Within DFT-r2SCAN, Pa2Pd2Sn in Cmmm, no. 65 is found to have a maximum on-site magnetic moment of 0.74 μ_B, a volume magnetization μ0M of 0.00 T, an abs(P(EF)) of 0.00 % and a FM stabilisation energy against the most favourable competing order of -65 meV per magnetic atom.
ZrAg2 in I4/mmm, no. 139 was studied in DFT-r2SCAN, where its maximum on-site magnetic moment equals 0.37 μ_B, its volume magnetization μ0M equals 0.00 T, its abs(P(EF)) equals 0.00 % and its FM stabilisation energy against the most favourable competing order equals -7 meV per magnetic atom.